Computed values

* O8 Ti3 W1 (P2/m, #10), neutral Ti vacancy (site 2 of 2), relative to the pure elements, supercell of 24 atoms: vdW-DF2 (remark: doubtful: it includes the strain energy of another functional's geometry) ΔE$_f$ 6.89 eV
* Ge2 Si9 Sn5 (P1, #1), neutral Si vacancy (site 6 of 9), relative to the pure elements, supercell of 32 atoms: DFT (PBEsol) (remark: doubtful) ΔE$_f$ 1.41 eV
* TiSiO4 (F-43m), neutral Li interstitial, 24-atom cell, from the pure elements: BEEF-vdW ΔE$_f$ 1.05 eV
* In1 N1 Sc2 V1 (P4/mmm, #123), neutral In vacancy, relative to the pure elements, supercell of 30 atoms: DFT (LDA) (remark: doubtful: it includes the strain energy of another functional's geometry) ΔE$_f$ 3.66 eV
* Se3 Te2 Zn5 (R3m, #160), neutral interstitial Te, relative to the pure elements, supercell of 40 atoms: optB88-vdW (remark: doubtful: it includes the strain energy of another functional's geometry) ΔE$_f$ 3.12 eV
* Cu1 Ga1 Hg2 Te4 (I-4, #82), neutral Te vacancy, relative to the pure elements, supercell of 32 atoms: AM05 (remark: doubtful: it includes the strain energy of another functional's geometry) ΔE$_f$ 1.82 eV
* As2 Mg1 Pd4 (P1, #1), neutral interstitial Pd, relative to the pure elements, supercell of 28 atoms: MS-PBEl (remark: doubtful: it includes the strain energy of another functional's geometry) ΔE$_f$ 0.10 eV
* Al2 As7 Ga6 Sb1 (Pmm2, #25), neutral As vacancy (site 2 of 4), relative to the pure elements, supercell of 32 atoms: mBEEF (remark: doubtful: it includes the strain energy of another functional's geometry) ΔE$_f$ 4.22 eV
* In7GaP6As2 (Pm), neutral As vacancy (next to 2 Ga and 2 In), 32-atom cell, from the pure elements: MS0 (remark: doubtful: it includes the strain energy of another functional's geometry) ΔE$_f$ 2.80 eV
* Ir1 Ru1 (Cm, #8), neutral Ir vacancy (site 4 of 5), Ir-rich case, periodic cell with 30 atoms: DFT (r2SCAN) ΔE$_f$ 2.41 eV
* WTlOBr4 (C2/m), neutral O vacancy, 28-atom cell, from the pure elements: DFT (r2SCAN) (remark: doubtful: it includes the strain energy of another functional's geometry) ΔE$_f$ 5.52 eV
* Ge1 Hf2 O8 Si1 (C2, #5), neutral Hf vacancy (site 1 of 2), relative to the pure elements, supercell of 24 atoms: DFT (PBEsol) (remark: doubtful: it relaxed to a cell whose proportions differ from the given one's by over 8%) ΔE$_f$ 17.59 eV